At the LDA level, Cd3TeS2 (space group C2) (remark: doubtful: it includes the strain energy of another functional's geometry) shows an excess enthalpy over a mechanical mixture of P3121 CdTe and P3121 CdS of 24.89 meV per atom.